Task: estimate the r2SCAN result for a neutral missing Mg atom (site 3 of 3) in Sr<sub>2</sub>Mg<sub>4</sub>SnGe<sub>3</sub> (space group No. 115) (30-atom simulation cell).
Answer: D(E) averaged from about 0.4 eV below to about 0.4 eV above E<sub>F</sub> 0.296 states/eV per atom